First-principles data

Q: What does hybrid DFT (HSE06) give for monoclinic ordered Ba0.25Sr0.5Ca0.25Se0.25S0.75 in Pm (remark: doubtful: it includes the strain energy of another functional's geometry)?
A: The energy of mixing ΔE_mix (reference states: BaSr2CaSe4 and BaSr2CaS4, both in space group P2/m) is 11.63 meV/atom.